Simulation summary

When UCoGe (P6_3/mmc) is calculated with r2SCAN meta-GGA, the partial DOS of U 6d states at E_F per eV and U atom is 0.12, the partial DOS of U 5f states at E_F per eV and U atom is 0.96, the partial DOS of Co 3d states at E_F per eV and Co atom is 0.22, the partial DOS of Ge 4s states at E_F per eV and Ge atom is 0.002 and the partial DOS of Ge 4p states at E_F per eV and Ge atom is 0.065.
When Ca4PuSe5 (I4/mmm) is calculated with r2SCAN+rVV10, the partial DOS of Ca 3d states at E_F per eV and Ca atom is 0.055, the partial DOS of Pu 6d states at E_F per eV and Pu atom is 0.24, the partial DOS of Pu 5f states at E_F per eV and Pu atom is 1.07 and the partial DOS of Se 4p states at E_F per eV and Se atom is 0.011.
We ran r2SCAN meta-GGA on CaMgGa3 (I-4m2) and found that its partial DOS of Ca 3d states at E_F per eV and Ca atom is 0.22, its partial DOS of Ga 4s states at E_F per eV and Ga atom is 0.030 and its partial DOS of Ga 4p states at E_F per eV and Ga atom is 0.22.
When HfRhAl5 (P4/mmm) is calculated with r2SCAN meta-GGA, the partial DOS of Hf 5d states at E_F per eV and Hf atom is 0.61, the partial DOS of Rh 4d states at E_F per eV and Rh atom is 0.24 and the partial DOS of Al 3p states at E_F per eV and Al atom is 0.17.